{"compound": "InMg₂CuS₄", "space_group": "I4̄2m, no. 121", "system": "F_S", "method": "r2SCAN with HSE06 band edges", "number of unpaired electrons per defect of charge +1": 0.00, "number of unpaired electrons per defect of charge 0": 1, "number of unpaired electrons per defect of charge -1": 0.00}